Computed values

Crystal	Symmetry	Theory	Plasma frequency [eV]	Rms Fermi velocity [×10⁵ m/s]	Resistivity times mean free path [×10⁻¹⁶ Ω m²]	Lowest plasma frequency [eV]	Highest plasma frequency [eV]	Resistivity times mean free path along best axis [×10⁻¹⁶ Ω m²]
Tl3MnSb2Se6	C2/m	r2SCAN+rVV10	1.91	3.10	44.9	1.87	2.00	41.7
monoclinic TcSrBa2O6	P21/c	r²SCAN	0.33	0.73	368	0.25	0.37	292
orthorhombic FeZr2	Pnma	r²SCAN	2.26	2.05	21.3	1.68	2.52	16.4
CaY3Ru2	P4/mmm	r²SCAN	3.83	4.81	17.4	3.36	4.62	11.8
tetragonal AlZrSc	I4mm	r²SCAN	3.72	4.01	15.0	2.58	4.18	12.3
tetragonal Ag3CaBa2Sb4	P-4m2	r2SCAN+rVV10	3.98	12.2	39.8	0.19	4.87	26.6
rhombohedral ZnIr2MgSc4	R-3m	r²SCAN	3.38	3.63	16.2	3.35	3.39	15.6
Mg4Pd7Pt	P-1	r²SCAN	4.98	6.03	12.6	4.37	5.46	10.8